DFT results

ωB97M-V//ωB97X-D3(BJ) predicts that gaseous InO2⁺ (cation of: indium dioxide) (remark: a ground state's spin is unsure; spin-contaminated) has a multiplicity of the most stable spin state of 1.
ωB97M-V//ωB97X-D3(BJ) gives gaseous ZrMeF2⁻ (anion of: difluoro(methyl)zirconium) a multiplicity of the most stable spin state of 1.
ωB97M-V//ωB97X-D3(BJ) predicts that gaseous MnBr3⁺ (rearranged, cation of: manganese tribromide) has a multiplicity of the most stable spin state of 6.
ωB97M-V//ωB97X-D3(BJ) gives gaseous Bi(vinyl) (name: vinylbismuth) a multiplicity of the most stable spin state of 3.
ωB97M-V//PBE0-D3(BJ) predicts that gaseous IrI4 has a multiplicity (2S + 1) of the ground state of 2.
ωB97M-V//ωB97X-D3(BJ) predicts that gaseous IrOBr4⁻ (anion of: tetrabromooxoiridium) has a multiplicity of the most stable spin state of 3.
ωB97M-V//ωB97X-D3(BJ) gives gaseous VOBr2⁻ (anion of: dibromooxovanadium) a multiplicity of the most stable spin state of 3.
ωB97M-V//ωB97X-D3(BJ) predicts that gaseous Ru(allyl)I(CO)⁻ (anion of: (allyl)(carbonyl)iodoruthenium) has a multiplicity of the most stable spin state of 2.